Computed values

* Ge5S2Se3 (I4/mmm): DFT-HSE06 ΔE_f -0.13 eV per atom
* B5P3AsSb (R3m): PET-OMat-S (machine-learned potential) ΔE_f -0.07 eV per atom
* CSi5 (Imm2): LAK (remark: doubtful: it includes the strain energy of another functional's geometry) ΔE_f 0.16 eV per atom
* VTl2F4 (I4/mmm): DFT-r2SCAN ΔE_f -2.41 eV per atom
* Sc2RhNi (P4/mmm): RPA@r2SCAN ΔE_f -0.75 eV per atom
* monoclinic gallium(III) sulfide (Cc): DFT-r2SCAN ΔE_f -0.82 eV per atom; vs observed: formation enthalpy = -516.3 kJ/mol (298 K)
* Mg3Zn3HfO8 (C2/m): DFT-PBEsol ΔE_f -2.25 eV per atom
* K4H2SeSI2 (Pm): DFT-r2SCAN ΔE_f -1.25 eV per atom